Al5As4Sb (I-4m2) was studied in rMGGAC, where its calculated lowest direct bandgap equals 1.946 eV.
Within DFT (r2SCAN), CsCl-type YIr is found to have a ρ$_{0λ}$ averaged over transport directions of 22.48 10⁻¹⁶ Ω m².
chalcopyrite CuBS$_{2}$ was studied in DFT (r2SCAN), where its maximum zone-centre phonon frequency ω$_{max}$ of the modelled cell equals 653.9 cm-1.
Within HSE12s+SOC, NbTa2Mo6 (P-31m) is found to have a calculated energy band gap of 0.00 eV.
Within vdW-DF-cx, Zr2TaSi2 (P4/mbm) is found to have a DOS near E$_{F}$ (about ±0.2 eV) of 0.412 states/eV per atom.
LaPt2Al2B (P4/mmm) was studied in RPA@r²SCAN, where its formation energy per atom equals -0.69 eV per atom.
Within DFT (r2SCAN), ordered LuCl$_{1.5}$I$_{1.5}$ (#174) is found to have an average volume per atom of 35.9 A^3/atom.
Within PET-MAD-S 1.6 (machine-learned potential), Au$_{3}$AsSe$_{4}$ (#215) is found to have a frequency of the lowest Γ-point optical mode (negative values denote imaginary frequencies) of -41.77 cm-1.
Within PET-OMat-S (machine-learned potential), Zr2CS MAX phase (P63/mmc) (+3% biaxial strain in the (10-10) plane, other dimensions held) is found to have an energy relative to the unstrained structure of 32.00 meV atom⁻¹ and a mean in-plane stress σ$_{∥}$ (positive = tensile) of 10.05 GPa.
Fe$_{2}$O$_{5}$ (#12) (keeping the Ru$_{2}$O$_{5}$ lattice) was studied in PET-OMat-S (machine-learned potential) (remark: without LO-TO splitting), where its maximum zone-center phonon frequency (no LO-TO splitting) equals 550 cm-1.
Na$_{2}$BeGeSe$_{3}$S (#1) (+1.5% isotropic strain within the (001) plane) was studied in DFT (LDA), where its calculated energy band gap equals 1.99 eV.
CaAu$_{3}$Ga$_{2}$ (#65) was studied in hybrid DFT (HSE06), where its DOS near E$_{F}$ (about ±0.4 eV) equals 0.288 states/eV per atom and its maximum zone-centre phonon frequency ω$_{max}$ of the modelled cell equals 228.3 cm-1.